Computed values

1. C54 TiSi2(001) slab, 10.6 Å film: DFT (PBEsol) mean nearest-neighbor separation 2.507 Å, slab thickness between the outermost nuclei 8.511 Å, minimum distance between any two atoms 2.483 Å
2. Au3K3Sb2 [R-3m], Sr substituting for K (14-fold site), 1 in 12: MACE-MPA-0 (machine-learned potential) substitution energy -0.66 eV